First-principles data

MgZn4O5 (I-4m2)
functional: MS-PBEl
directional harmonic mean hole mass ⟨1/mh*⟩⁻¹: 0.688 m₀

Li2 Lu3 Na1 S6 (C2/m, #12)
functional: vdW-DF-C09
directional harmonic mean hole mass ⟨1/mh*⟩⁻¹: 0.580 m₀
mixing energy relative to LiLuS2 and NaLuS2 in the R-3m structure: 10.40 meV/atom

Ga2 S1 Te1 (P63mc, #186)
functional: rVV10
directional harmonic mean hole mass ⟨1/mh*⟩⁻¹: 0.372 m₀
modulus of rigidity (Hill average): 15.36 GPa
Young's modulus (Voigt–Reuss–Hill average): 39.34 GPa
second-order elastic constant C11: 76.18 GPa
second-order elastic constant C12: 21.30 GPa

In1 N6 Sc3 Y2 (Pmmm, #47)
functional: GGA-PBEsol
directional harmonic mean hole mass ⟨1/mh*⟩⁻¹: 0.414 m₀
modulus of rigidity (Hill average): 122.6 GPa
Young's modulus (Voigt–Reuss–Hill average): 302.6 GPa
polycrystalline Poisson's ratio ν (Hill average): 0.234
vL (polycrystal): 7.905 km/s

Sr2SbH (P4/nmm)
functional: LDA
directional harmonic mean hole mass ⟨1/mh*⟩⁻¹: 0.511 m₀

SrZrO2Se (P4mm)
functional: TASK
remark: doubtful
directional harmonic mean hole mass ⟨1/mh*⟩⁻¹: 1.051 m₀

Ba4SbI2Cl3 (Cm)
functional: GGA-PBEsol
directional harmonic mean hole mass ⟨1/mh*⟩⁻¹: 0.587 m₀
maximum zone-centre phonon frequency ω_max of the modelled cell: 152.7 cm-1

Ag2 S4 Si1 Zn1 (Pmn21, #31)
functional: r²SCAN
directional harmonic mean hole mass ⟨1/mh*⟩⁻¹: 1.033 m₀

chalcopyrite ZnSiSb2
functional: GGA-PBEsol
directional harmonic mean hole mass ⟨1/mh*⟩⁻¹: 0.088 m₀
modulus of rigidity (Hill average): 32.12 GPa
Young's modulus (Voigt–Reuss–Hill average): 81.05 GPa
second-order elastic constant C11: 86.61 GPa
second-order elastic constant C12: 41.35 GPa
second-order elastic constant C13: 42.26 GPa

Br1 H4 I1 Li2 O2 (Pmm2, #25)
functional: r²SCAN
directional harmonic mean hole mass ⟨1/mh*⟩⁻¹: 0.816 m₀

Cu2 Ga1 In1 O16 W4 (C2, #5)
functional: GGA-PBEsol
directional harmonic mean hole mass ⟨1/mh*⟩⁻¹: 1.754 m₀
modulus of rigidity (Hill average): 54.75 GPa
Young's modulus (Voigt–Reuss–Hill average): 146.2 GPa
maximum zone-centre phonon frequency ω_max of the modelled cell: 850.4 cm-1
mixing energy relative to CuInW2O8 and CuGaW2O8 in the C2/c structure: 7.360 meV/atom
polycrystalline Poisson's ratio ν (Hill average): 0.335

Al2 As1 Ga4 P5 (Cm, #8)
functional: GGA-PBEsol
directional harmonic mean hole mass ⟨1/mh*⟩⁻¹: 0.300 m₀
modulus of rigidity (Hill average): 47.66 GPa
Young's modulus (Voigt–Reuss–Hill average): 119.9 GPa
maximum zone-centre phonon frequency ω_max of the modelled cell: 437.7 cm-1
mixing energy relative to Ga2AlP3 and Ga2AlAs3 in the Cmc21 structure: 5.447 meV/atom
polycrystalline Poisson's ratio ν (Hill average): 0.258

B2 N1 P1 (Pmc21, #26)
functional: WC
directional harmonic mean hole mass ⟨1/mh*⟩⁻¹: 0.294 m₀

Cd2 Hg1 Mg1 Te4 (Amm2, #38)
functional: MGGAC
directional harmonic mean hole mass ⟨1/mh*⟩⁻¹: 0.304 m₀

Al2 Li1 Nb1 O6 (R3, #146)
functional: TASK
directional harmonic mean hole mass ⟨1/mh*⟩⁻¹: 2.471 m₀

As5 Ga1 Y4 (Imm2, #44)
functional: AM05
remark: doubtful
directional harmonic mean hole mass ⟨1/mh*⟩⁻¹: 1.724 m₀

KC2O2 (C2/m)
functional: GGA-PBEsol
remark: doubtful
directional harmonic mean hole mass ⟨1/mh*⟩⁻¹: 4.163 m₀

Ga3AlSb3As (Cm)
functional: r²SCAN-L
directional harmonic mean hole mass ⟨1/mh*⟩⁻¹: 0.106 m₀

BaAgPO4 (I-4)
functional: r²SCAN+D3(BJ)
directional harmonic mean hole mass ⟨1/mh*⟩⁻¹: 6.058 m₀

Ge1 Si3 Sn4 (Cm, #8)
functional: r²SCAN+rVV10
directional harmonic mean hole mass ⟨1/mh*⟩⁻¹: 0.083 m₀
mixing energy relative to Ge5Si3 and Sn5Si3 in the Cm structure: 9.131 meV/atom

Li4CuBr5 (R3m)
functional: GGA-PBEsol
directional harmonic mean hole mass ⟨1/mh*⟩⁻¹: 0.979 m₀
modulus of rigidity (Hill average): 7.20 GPa
Young's modulus (Voigt–Reuss–Hill average): 19.74 GPa
second-order elastic constant C11: 39.48 GPa
second-order elastic constant C12: 21.62 GPa

F1 H4 K5 (Immm, #71)
functional: LDA
directional harmonic mean hole mass ⟨1/mh*⟩⁻¹: 1.514 m₀

Ag2 S3 Sc2 Se1 (C2, #5)
functional: r²SCAN
remark: doubtful
directional harmonic mean hole mass ⟨1/mh*⟩⁻¹: 1.416 m₀

Cl6 Li2 Rb1 Y1 (R-3, #148)
functional: GGA-PBEsol
remark: doubtful
directional harmonic mean hole mass ⟨1/mh*⟩⁻¹: 1.446 m₀